First-principles data

rev-vdW-DF2 gives adsorbed N₂O on bare Pd(111) (coverage 0.95 per nm², intact) a shortest N-Pd bond length between adsorbate and surface of 2.14 Å.